DFT results

[revPBE+D3] KMgAs (space group P63mc, hexagonal), (11-20) slab, thickness t = 6.7 Å: VBM depth below vacuum = 3.38 eV
[GGA-PBE] m-hafnium dioxide, (010) slab, thickness t = 10.3 Å: VBM depth below vacuum = 3.63 eV
[r²SCAN] SnSiGe2 (space group P3m1), (11-20) surface, 4.1 Å film, hydrogen-capped: VBM depth below vacuum = 5.61 eV
[LDA] NiIBr (space group R3m), sheet, 1 layer (remark: doubtful): VBM depth below vacuum = 5.17 eV
[r²SCAN] HfTiO4 (hafnium titanate) (space group P21/m, monoclinic), (010) slab, thickness t = 5.8 Å: VBM depth below vacuum = 7.93 eV
[HSE06] NbVO5 (space group Cm, monoclinic), (010) slab, thickness t = 3.7 Å: VBM depth below vacuum = 7.91 eV
[GGA-PBEsol] InGaAl2P4 (space group Cm, monoclinic), (010) slab, thickness t = 9.9 Å: VBM depth below vacuum = 5.45 eV
[GGA-PBE] CaMg2Bi2 (space group P-3m1, trigonal), (0001) slab, thickness t = 22.8 Å: VBM depth below vacuum = 3.75 eV
[LDA] rock salt calcia, (001) slab, thickness t = 14.2 Å: VBM depth below vacuum = 4.39 eV
[GGA-PBEsol] quartz-type germanium oxide, (0001) slab, thickness t = 5.7 Å: VBM depth below vacuum = 8.14 eV
[GGA-PBE] ZnHgSTe (space group P3m1, trigonal), (11-20) slab, thickness t = 8.6 Å: VBM depth below vacuum = 5.56 eV
[optB88-vdW] W2SSe3 (space group C2/m, monoclinic), two-dimensional (2D) nanosheet, 2 ML: VBM depth below vacuum = 5.00 eV
[r²SCAN] LaTaO4 (space group C2/c), (010) surface, 5.7 Å film: VBM depth below vacuum = 7.06 eV
[r²SCAN] rhombohedral BiAlO3 (space group R3c, rhombohedral), (11-20) slab, thickness t = 8.0 Å: VBM depth below vacuum = 5.89 eV
[optB88-vdW] MgCdTe2 (space group I-42d), (110) surface, 9.1 Å film: VBM depth below vacuum = 5.74 eV
[GGA-PBEsol] Cd2SeTe (space group P3m1, trigonal), (11-20) slab, thickness t = 4.4 Å: VBM depth below vacuum = 5.72 eV
[optB88-vdW] Pt2SSe3 (space group Pm, monoclinic), two-dimensional (2D) nanosheet, 1-layer (remark: doubtful): VBM depth below vacuum = 6.17 eV
[PBE+D3(BJ)] BiSbGa2Te6 (space group Pm, monoclinic), two-dimensional (2D) nanosheet, 2 ML (remark: doubtful): VBM depth below vacuum = 4.72 eV
[GGA-PBEsol] beta-GaAlO3, (001) slab, thickness t = 16.7 Å: VBM depth below vacuum = 6.69 eV
[SCAN] zinc blende indium monophosphide, (110) slab, thickness t = 10.5 Å: VBM depth below vacuum = 5.42 eV; vs lab value: ionisation energy 5.69 eV (zincblende, (110) face, 300 K, photoemission)
[GGA-PBEsol] BaSnS2, thin film exposing the (010) face, approximately 12 Å thick, with Pb on the outermost Ba sites: VBM depth below vacuum = 4.95 eV
[GGA-PBE] zinc blende tin monocarbide, (110) slab, H-terminated 3.6 Å slab: VBM depth below vacuum = 5.02 eV
[PBE+D3(BJ)] In2GaSbAs2 (space group P3m1, trigonal), (11-20) slab, thickness t = 4.4 Å: VBM depth below vacuum = 5.00 eV
[RPBE] Li3As (trilithium arsenide) (space group Pm-3m, cubic), (111) slab, thickness t = 4.5 Å: VBM depth below vacuum = 4.02 eV